PET-MAD-S 1.6 (machine-learned potential) predicts that the (100) Nb2S surface (space group #129) (6.7 Å film) has a surface energy σ of 2.1 J m-2.